tetragonal YbZnGaAl2 [I4mm] by DFT-r2SCAN -> reflectance trough wavelength 720 nm, R at the reflectance dip 45 %